r2SCAN+rVV10 predicts that Pb4H6Cl10Si4 [P-1] has a volume of 25.2 Å³ per atom.